Computed values

Crystal	Space group	Case	Functional	Remark	Result
ZrTiGe2O8	P2, No. 3	aluminum dopant on a germanium site (site 1 of 2), 1 out of 4	DFT-PBEsol	doubtful: the moment doesn't fit the electron count, so bands are partly filled on this k-mesh	net spin magnetic moment per cell 0.896 μB; largest single-site spin moment (m_max) 0.087 μB
CsKSb3	Fmmm	neutral K vacancy, 30-atom cell	rVV10	doubtful	net spin magnetic moment per cell 0.004 μB; largest single-site spin moment (m_max) 0.000 μB
zinc-blende HgSe	F-43m, No. 216	cobalt dopant on a mercury site, x_Co = 12.5%	PBEsol+U+SOC	-	net spin magnetic moment per cell 2.96 μB; largest single-site spin moment (m_max) 2.496 μB; max. abs. orbital moment on a single atom 0.197 μB
β-InSe	P63/mmc, No. 194	cadmium dopant on an indium site, 1 out of 16	rVV10	doubtful: the moment doesn't fit the electron count, so bands are partly filled on this k-mesh	net spin magnetic moment per cell 0.550 μB; largest single-site spin moment (m_max) 0.037 μB
cubic WO3	-	gold dopant on a tungsten site, 1 out of 8	MS-B86bl	doubtful	net spin magnetic moment per cell 0.329 μB; largest single-site spin moment (m_max) 0.022 μB
Mo2S3Se	R3m, No. 160	arsenic dopant on a selenium site (site 1 of 2), 1 out of 6	DFT (r2SCAN)	doubtful	net spin magnetic moment per cell 0.252 μB; largest single-site spin moment (m_max) 0.048 μB
ScGe2TaO8	I-4m2, No. 119	nitrogen dopant on an oxygen site (site 1 of 2), 1 out of 32	DFT-PBEsol	-	net spin magnetic moment per cell 1 μB; largest single-site spin moment (m_max) 0.575 μB
Ga7P3AsSb3	P1, No. 1	neutral vacant gallium site (site 2 of 7), periodic cell with 42 atoms	DFT (LDA)	doubtful	net spin magnetic moment per cell 0.185 μB; largest single-site spin moment (m_max) 0.032 μB
TaVO5	Pnma	Ge substituting for O (site 3 of 4), 1 in 20	LDA+U	-	net spin magnetic moment per cell 2 μB
In4Se3S	-	neutral vacant indium site (site 3 of 8) in a sheet, periodic cell with 32 atoms	PBEsol+D3	doubtful: the cells may differ in a second way, such as a distortion that only some of them made, so their differences needn't come from the stated change	net spin magnetic moment per cell 0.332 μB; largest single-site spin moment (m_max) 0.065 μB
InAlSb2	R3m, No. 160	germanium dopant on an aluminum site (site 2 of 2), 1 out of 8	WC	doubtful	net spin magnetic moment per cell 0.127 μB; largest single-site spin moment (m_max) 0.017 μB
HgZn3S3Se	P3m1	Ag substituting for Hg (next to 4 S), 25% Ag	DFT-PBEsol	doubtful	net spin magnetic moment per cell 0.249 μB; largest single-site spin moment (m_max) 0.089 μB
Hf2TiGeO8	Pmmm, No. 47	neutral vacant hafnium site (site 1 of 2), periodic cell with 36 atoms	DFT (LDA)	doubtful: the moment doesn't fit the electron count, so bands are partly filled on this k-mesh	net spin magnetic moment per cell 3.689 μB; largest single-site spin moment (m_max) 0.381 μB
As2Se3	C2/m, No. 12	niobium dopant on an arsenic site (3-fold site), 1 out of 12	DFT-PBEsol	doubtful	net spin magnetic moment per cell 0.500 μB; largest single-site spin moment (m_max) 0.554 μB
BaAl4Se7	Pc, No. 7	neutral vacant aluminum site (site 1 of 4), periodic cell with 24 atoms	DFT (r2SCAN)	-	net spin magnetic moment per cell 1.002 μB; largest single-site spin moment (m_max) 0.399 μB
InGa2TeSe2	P3m1, No. 156	neutral vacant gallium site (next to 1 In and 3 Se), periodic cell with 48 atoms	r2SCAN+D3(BJ)	doubtful	net spin magnetic moment per cell 0.931 μB